Calculated properties

non-crystalline In-Ga oxide of metal composition In:Ga = 2:1, O atom (bonded to 4 In; 3.19 Å from the defect) at interstitial H (charge +1; as a hydroxyl; nearest metals In at 2.3 Å, Ga at 2.4 Å, Ga at 2.7 Å, In at 3.0 Å and In at 3.2 Å) by r²SCAN (remark: such values missed their lab check; a learned potential made the glass) => quadrupole coupling C_Q of ¹⁷O -2.83 MHz, field-gradient asymmetry η 0.78
a-InGaZnO (In:Ga:Zn = 3:2:1), O atom (bonded to 3 In and 1 Ga at 1.86 to 2.54 Å), pristine structure from quench run 8 by r²SCAN (remark: such values missed their lab check; a learned potential made the glass) => quadrupole coupling C_Q of ¹⁷O -2.97 MHz, field-gradient asymmetry η 0.43
a-InGaZnO (In:Ga:Zn = 2:1:3), O atom (bonded to 3 In and 1 Zn at 2.02 to 2.23 Å), pristine structure from quench run 7 by HSE06 on r2SCAN geometries (remark: such values missed their lab check; a learned potential made the glass) => quadrupole coupling C_Q of ¹⁷O 2.24 MHz
non-crystalline Ga-Zn oxide of metal composition Ga:Zn = 1:2, O atom (bonded to 2 Ga and 1 Zn; 2.52 Å from the defect) at an O vacancy holding two H (charge +2; as one H on metal and a hydroxyl; the missing O was bonded to 2 Ga and 1 Zn; nearest metals Ga at 1.9 Å, Ga at 1.9 Å, Ga at 2.9 Å, Zn at 3.0 Å and Zn at 3.3 Å) by LAK on r2SCAN geometries (remark: such values missed their lab check; a learned potential made the glass; the sign means little, as η is near 1) => quadrupole coupling C_Q of ¹⁷O 5.03 MHz
non-crystalline In-Ga oxide of metal composition In:Ga = 1:2, O atom (bonded to 3 Ga at 1.81 to 1.97 Å) (the higher in coupling of 2 such), pristine structure from quench run 4 by r²SCAN (remark: such values missed their lab check; a learned potential made the glass) => quadrupole coupling C_Q of ¹⁷O 5.34 MHz, field-gradient asymmetry η 0.51
non-crystalline In-Ga oxide of metal composition In:Ga = 3:1, O atom (bonded to 4 In; 2.74 Å from the defect) at an O vacancy (charge +2; the missing O was bonded to 3 In; nearest metals In at 2.5 Å, In at 2.6 Å, In at 2.9 Å, Ga at 3.1 Å and In at 3.2 Å) by HSE06 on r2SCAN geometries (remark: such values missed their lab check; a learned potential made the glass; includes a lasting rearrangement of the glass) => quadrupole coupling C_Q of ¹⁷O -3.30 MHz
amorphous In-Ga-Zn oxide (In:Ga:Zn = 2:1:1), O atom (neighbours Ga at 1.87 Å (which has 4 O), Ga at 1.88 Å (4 O), Zn at 2.06 Å (4 O), In at 2.35 Å (6 O); 3.94 Å from the defect) at an O vacancy holding one H (charge +1; as H on metal; the missing O was bonded to 1 In and 2 Ga; nearest metals Ga at 1.7 Å, Ga at 2.2 Å, In at 2.3 Å, In at 3.0 Å and Zn at 3.4 Å) by HSE06 on r2SCAN geometries (remark: such values missed their lab check; a learned potential made the glass) => quadrupole coupling C_Q of ¹⁷O -2.74 MHz, field-gradient asymmetry η 0.44
non-crystalline Ga-Zn oxide of metal composition Ga:Zn = 2:1, O atom (bonded to 2 Ga and 1 Zn; 3.29 Å from the defect) at an O vacancy holding one H (charge +1; as H on metal; the missing O was bonded to 2 Ga and 2 Zn; nearest metals Ga at 2.2 Å, Zn at 2.4 Å, Ga at 2.4 Å, Zn at 2.6 Å and Ga at 3.5 Å) by LAK on r2SCAN geometries (remark: such values missed their lab check; a learned potential made the glass) => quadrupole coupling C_Q of ¹⁷O 4.23 MHz
amorphous In-Ga-Zn oxide (In:Ga:Zn = 5:1:6), O atom (bonded to 3 In and 1 Zn at 2.08 to 2.40 Å), defect-free, quenched sample 7 by r²SCAN (remark: such values missed their lab check; a learned potential made the glass) => quadrupole coupling C_Q of ¹⁷O 3.61 MHz, field-gradient asymmetry η 0.08
non-crystalline InGaZnO<sub>4</sub>, O atom (bonded to 3 In; 3.11 Å from the defect) (the lower in coupling of 2 such) at an O vacancy with one H 2.6 Å away (charge -1; as H on metal; the missing O was bonded to 1 In, 1 Ga and 1 Zn; the metals nearest to the vacant site are In at 1.5 Å, Ga at 1.6 Å, Ga at 2.6 Å, Ga at 3.5 Å and Ga at 3.6 Å) by r²SCAN (remark: such values missed their lab check; a learned potential made the glass; the structure isn't a minimum in HSE06; metals trap two of the electrons, and in HSE06 such forms are almost never as stable as charge +1) => quadrupole coupling C_Q of ¹⁷O 4.87 MHz, field-gradient asymmetry η 0.35
a-InGaZnO (In:Ga:Zn = 1:4:1), O atom (bonded to 1 In and 2 Ga; 3.80 Å from the defect) at an O vacancy holding one H (charge +1; as H on metal; the missing O was bonded to 1 In, 1 Ga and 1 Zn; nearest metals Ga at 1.9 Å, In at 2.1 Å, Zn at 2.2 Å, Ga at 3.5 Å and Zn at 3.6 Å) by r²SCAN (remark: such values missed their lab check; a learned potential made the glass) => quadrupole coupling C_Q of ¹⁷O 4.82 MHz, field-gradient asymmetry η 0.25
non-crystalline In-Ga oxide of metal composition In:Ga = 1:1, O atom (bonded to 1 In and 2 Ga at 1.89 to 2.10 Å), pristine structure from quench run 6 by HSE06 on r2SCAN geometries (remark: such values missed their lab check; a learned potential made the glass) => quadrupole coupling C_Q of ¹⁷O 6.14 MHz
a-InGaZnO (In:Ga:Zn = 2:1:2), O atom (bonded to 2 In and 1 Zn; 3.40 Å from the defect) at an O vacancy with one H 3.5 Å away (charge -1; as H on metal; the missing O was bonded to 1 In, 1 Ga and 1 Zn; the metals nearest to the vacant site are Zn at 1.7 Å, In at 1.9 Å, In at 2.4 Å, Zn at 3.3 Å and In at 3.4 Å) by r²SCAN (remark: such values missed their lab check; a learned potential made the glass; it may ionize in a larger cell; metals trap two of the electrons, and in HSE06 such forms are almost never as stable as charge +1) => quadrupole coupling C_Q of ¹⁷O 5.34 MHz, field-gradient asymmetry η 0.37
non-crystalline Ga-Zn oxide of metal composition Ga:Zn = 1:1, O atom (bonded to 1 Ga and 3 Zn; 3.17 Å from the defect) at an O vacancy (charge 0; the missing O was bonded to 1 Ga and 2 Zn; nearest metals Ga at 1.4 Å, Zn at 1.5 Å, Zn at 1.8 Å, Ga at 3.3 Å and Ga at 3.4 Å) by HSE06 on r2SCAN geometries (remark: such values missed their lab check; a learned potential made the glass) => quadrupole coupling C_Q of ¹⁷O -2.29 MHz
non-crystalline In-Zn oxide of metal composition In:Zn = 2:1, O atom (bonded to 3 In at 2.06 to 2.14 Å), pristine structure from quench run 8 by r²SCAN (remark: such values missed their lab check; a learned potential made the glass) => quadrupole coupling C_Q of ¹⁷O 4.92 MHz, field-gradient asymmetry η 0.63
non-crystalline In-Ga oxide of metal composition In:Ga = 1:5, O atom (bonded to 2 In and 1 Ga at 1.80 to 2.15 Å), pristine structure from quench run 3 by r²SCAN (remark: such values missed their lab check; a learned potential made the glass) => quadrupole coupling C_Q of ¹⁷O 5.13 MHz, field-gradient asymmetry η 0.80